r2SCAN run on VNiRuPt (No. 47) finished: heat of formation = -0.34 eV per atom
r2SCAN run on Ir2HfAl (No. 123) finished: heat of formation = -1.01 eV per atom
r2SCAN run on Sr2MnPt7P3 (No. 119) finished: heat of formation = -0.93 eV per atom
r²SCAN+rVV10 run on YAg2Te3 (No. 12) finished: heat of formation = -0.67 eV per atom
r²SCAN+U+rVV10 run on Cs2NaCrCl6 (No. 225) finished: heat of formation = -1.99 eV per atom
r2SCAN run on Cs2KErF6 (No. 87) finished: heat of formation = -3.63 eV per atom
r2SCAN run on ZrPSe (Immm) finished: heat of formation = -1.30 eV per atom
r2SCAN run on Zr2FePt9 (P4/mmm) finished: heat of formation = -0.84 eV per atom
r2SCAN run on ZrSnS2 (No. 194) finished: heat of formation = -1.21 eV per atom
r2SCAN run on MnPd6In (No. 123) finished: heat of formation = -0.41 eV per atom
r2SCAN run on LaMg2CrH8 (P-3m1) finished: heat of formation = -0.34 eV per atom
r2SCAN run on YScAu2Ga2 (No. 164) finished: heat of formation = -0.86 eV per atom
r2SCAN run on Y3Pt2 (No. 164) finished: heat of formation = -1.11 eV per atom
r2SCAN run on ZrNi3Ga2 (No. 194) finished: heat of formation = -0.54 eV per atom
r²SCAN+rVV10 run on GaPBr (No. 166) finished: heat of formation = -0.61 eV per atom
r2SCAN run on TiPd4Zn5 (P4/mmm) finished: heat of formation = -0.51 eV per atom
r2SCAN run on V2NiGe (P4/mmm) finished: heat of formation = -0.35 eV per atom
r2SCAN run on BaCoP (No. 14) finished: heat of formation = -0.75 eV per atom
r²SCAN+rVV10 run on Tl2SbCl6 (No. 225) finished: heat of formation = -1.12 eV per atom
r2SCAN run on VRh8 (I4/mmm) finished: heat of formation = -0.19 eV per atom
r²SCAN+U run on RaFeAtO6 (No. 149) finished: heat of formation = -1.39 eV per atom
r²SCAN+rVV10 run on Ca2MgSb2 (P21/c) finished: heat of formation = -1.04 eV per atom
r2SCAN run on SrCaAg2 (P4/mmm) finished: heat of formation = -0.24 eV per atom
r2SCAN run on MgZnS2 (No. 31) finished: heat of formation = -1.30 eV per atom
r2SCAN run on RaSr(O2)2 (No. 12) finished: heat of formation = -1.97 eV per atom
r²SCAN+rVV10 run on RbSnGeTe3 (No. 63) finished: heat of formation = -0.45 eV per atom
r²SCAN+rVV10 run on LaBiTe (No. 129) finished: heat of formation = -1.43 eV per atom
r²SCAN+rVV10 run on RbKSiS3 (No. 12) finished: heat of formation = -1.32 eV per atom
r2SCAN run on La2Ni3Zn (No. 69) finished: heat of formation = -0.28 eV per atom
r²SCAN+rVV10 run on SmErIn2Se4 (P2/m) finished: heat of formation = -1.49 eV per atom
r2SCAN run on Ca2Rh3PdSn4 (No. 115) finished: heat of formation = -0.65 eV per atom
r2SCAN run on Hf2ON2 (P1) finished: heat of formation = -2.40 eV per atom